{"formula": "In3Al2GaN6", "sg": "P31m", "xc": "PBE+D3(BJ)", "remark": "doubtful: it includes the strain energy of another functional's geometry", "energy of mixing from InGaN2 and InAlN2 in the P3m1 structure [meV/atom]": -1.435}